Computed values

## Fe8Ni (No. 139)
r²SCAN results
interband ε2 (0.5 eV): 39
interband ε2 (0.75 eV): 27
interband ε2 (1 eV): 27
interband ε2 (1.25 eV): 24
interband ε2 (1.5 eV): 22
interband ε2 (2 eV): 19

## Co8Zn (I4/mmm)
r²SCAN results
interband ε2 (3 eV): 15
interband ε2 (5 eV): 4.3

## BaLaAg10 (Pmmm)
r²SCAN results
interband ε2 (3 eV): 4.0
interband ε2 (5 eV): 4.9

## SrCuAl (C2/m)
r²SCAN results
interband ε2 (0.5 eV): 54
interband ε2 (0.75 eV): 43
interband ε2 (1 eV): 29
interband ε2 (1.25 eV): 23
interband ε2 (1.5 eV): 20
interband ε2 (2 eV): 13

## La2MnCuAs2O2 (No. 115)
r²SCAN results
interband ε2 (0.5 eV): 7.0
interband ε2 (0.75 eV): 7.5
interband ε2 (1 eV): 0.90
interband ε2 (1.25 eV): 0.33
interband ε2 (1.5 eV): 0.39
interband ε2 (2 eV): 2.3

## Sr3CaPd (C2/m)
r²SCAN results
interband ε2 (0.5 eV): 70
interband ε2 (0.75 eV): 38
interband ε2 (1 eV): 29
interband ε2 (1.25 eV): 20
interband ε2 (1.5 eV): 13
interband ε2 (2 eV): 5.3

## BaMg2Au2Sn2 (No. 166)
r²SCAN results
interband ε2 (0.5 eV): 18
interband ε2 (0.75 eV): 11
interband ε2 (1 eV): 12
interband ε2 (1.25 eV): 11
interband ε2 (1.5 eV): 13
interband ε2 (2 eV): 14

## La3Sb2Se (No. 164)
r²SCAN+rVV10 results
interband ε2 (0.5 eV): 6.6
interband ε2 (0.75 eV): 2.0
interband ε2 (1 eV): 0.96
interband ε2 (1.25 eV): 1.1
interband ε2 (1.5 eV): 4.2
interband ε2 (2 eV): 7.8

## RbKHgZnAs2 (No. 156)
r²SCAN+rVV10 results
interband ε2 (0.5 eV): 5.4
interband ε2 (0.75 eV): 6.4
interband ε2 (1 eV): 6.6
interband ε2 (1.25 eV): 5.3
interband ε2 (1.5 eV): 4.4
interband ε2 (2 eV): 3.6

## AlSnSe (No. 166)
r²SCAN+rVV10 results
interband ε2 (3 eV): 4.1
interband ε2 (5 eV): 13

## Sc2SnS (No. 160)
r²SCAN results
interband ε2 (3 eV): 9.6
interband ε2 (5 eV): 8.5

## LaPtGeSi2 (No. 107)
r²SCAN results
interband ε2 (3 eV): 20
interband ε2 (5 eV): 8.2